Computed values

With HSE06 on r2SCAN geometries, we obtain for an O atom (bonded to 3 In and 1 Ga; 3.21 Å from the defect) at an O vacancy holding one H (charge +1; as H on metal; the missing O was bonded to 1 In and 2 Zn; nearest metals Zn at 1.9 Å, Zn at 2.0 Å, In at 2.1 Å, In at 3.3 Å and Ga at 3.4 Å) in non-crystalline In–Ga–Zn oxide with [In]:[Ga]:[Zn] = 3:1:2 (remark: such values missed their lab check; a learned potential made the glass) a quadrupole coupling C_Q of ¹⁷O of 2.72 MHz.